{"compound": "MoRu₃", "space_group": "I4/mmm, No. 139", "method": "optB86b-vdW", "electronic DOS in a window of about ±0.2 eV centered on the Fermi energy [states/eV per atom]": 0.914, "average band velocity magnitude at E_F [10⁵ m/s]": 4.957}
{"compound": "Cu₂CdSnSTe₃", "space_group": "Cm, No. 8", "system": "under 1 GPa pressure", "method": "PBEsol", "electronic DOS in a window of about ±0.2 eV centered on the Fermi energy [states/eV per atom]": 0.048}
{"compound": "TiTa₂N", "space_group": "P4/nmm, No. 129", "method": "WC", "electronic DOS in a window of about ±0.2 eV centered on the Fermi energy [states/eV per atom]": 0.605}
{"compound": "Ga₂Al₂N₃Sb", "space_group": "Amm2, No. 38", "method": "PBEsol+D3(BJ)", "remark": "doubtful", "electronic DOS in a window of about ±0.2 eV centered on the Fermi energy [states/eV per atom]": 0.244}
{"compound": "AgLa", "space_group": "Pm-3m, No. 221", "system": "cell parameters taken from MgLa", "method": "PBEsol", "electronic DOS in a window of about ±0.2 eV centered on the Fermi energy [states/eV per atom]": 1.127, "average band velocity magnitude at E_F [10⁵ m/s]": 4.175}
{"compound": "Ba2Pd3P", "space_group": "Pmm2", "method": "PBEsol", "electronic DOS in a window of about ±0.2 eV centered on the Fermi energy [states/eV per atom]": 0.516, "G_VRH [GPa]": 21.01, "Young's modulus (Voigt–Reuss–Hill average) [GPa]": 57.01, "directionally averaged bare plasma frequency [eV]": 3.166, "ρ_0λ averaged over transport directions [10⁻¹⁶ Ω m²]": 23.65, "polycrystalline Poisson's ratio ν (Hill average)": 0.356}
{"compound": "YNiSiN", "space_group": "P4/nmm, No. 129", "system": "cell parameters taken from LaNiSiN", "method": "r2SCAN", "electronic DOS in a window of about ±0.2 eV centered on the Fermi energy [states/eV per atom]": 0.426}
{"compound": "MgZr₂Rh₃", "space_group": "P4/mmm, No. 123", "method": "r2SCAN", "electronic DOS in a window of about ±0.2 eV centered on the Fermi energy [states/eV per atom]": 0.544, "directionally averaged bare plasma frequency [eV]": 4.152, "in-plane Drude plasma frequency [eV]": 4.738, "unscreened plasma frequency along c [eV]": 2.612, "ρ_0λ averaged over transport directions [10⁻¹⁶ Ω m²]": 14.20, "basal-plane ρλ [10⁻¹⁶ Ω m²]": 10.98}
{"compound": "Hf₄AlAsN₂", "space_group": "P-6m2, No. 187", "method": "HSE06", "electronic DOS in a window of about ±0.2 eV centered on the Fermi energy [states/eV per atom]": 0.260}
{"compound": "Ga₂Se₂Te", "space_group": "R-3m, No. 166", "system": "+1% (0001) biaxial strain, out-of-plane dimension fixed", "method": "r²SCAN+rVV10", "electronic DOS in a window of about ±0.2 eV centered on the Fermi energy [states/eV per atom]": 0.266, "ΔE vs. the undeformed cell [meV per atom]": 2.305, "⟨σ_∥⟩ (tension positive) [GPa]": 1.512}
{"compound": "TaVPd₂Si₄", "space_group": "P4/mmm, No. 123", "method": "PBEsol", "electronic DOS in a window of about ±0.2 eV centered on the Fermi energy [states/eV per atom]": 0.535, "G_VRH [GPa]": 31.21, "Young's modulus (Voigt–Reuss–Hill average) [GPa]": 88.78, "elastic stiffness coefficient c11 [GPa]": 202.0, "elastic stiffness coefficient c12 [GPa]": 189.8, "elastic stiffness coefficient c13 [GPa]": 173.8}
{"compound": "AuPt", "space_group": "P-6m2", "method": "LAK", "electronic DOS in a window of about ±0.2 eV centered on the Fermi energy [states/eV per atom]": 1.227, "average band velocity magnitude at E_F [10⁵ m/s]": 3.114}